[rVV10] C3H9ISn (space group P2_1/m) (remark: doubtful): directional harmonic mean hole mass ⟨1/mh*⟩⁻¹ = 2.936 mₑ
[LDA] Nb4TeS7 (space group P3m1), strained +2.25% in shear between [11-20] and [0001]: DOS near EF (about ±0.4 eV) = 0.549 states/eV per atom